Task: estimate the DFT (PBE) result for Cd4Hg2SSe5 (space group P3m1) (-0.8% biaxial strain in the (11-20) plane).
Answer: E_strain 0.791 meV/atom and mean in-plane normal stress in the tension-positive convention -0.494 GPa

Q: What does DFT (PBEsol) give for WHfSi2O8 (space group Imm2) (-1% biaxial strain in the (001) plane)?
A: The E_strain is 3.088 meV/atom and the mean in-plane normal stress in the tension-positive convention is -4.729 GPa.

Task: estimate the GFN1-xTB (tight binding) result for C6PbSi5 (space group P3m1) (-3.6% biaxial strain in the (0001) plane).
Answer: E_strain 46.69 meV/atom and mean in-plane normal stress in the tension-positive convention -18.06 GPa

Task: estimate the PET-MAD-S 1.6+D3(BJ) (machine-learned potential) result for Hf2O8TiZr (space group C222) (+1% biaxial strain in the (001) plane).
Answer: E_strain 1.458 meV/atom and mean in-plane normal stress in the tension-positive convention 1.768 GPa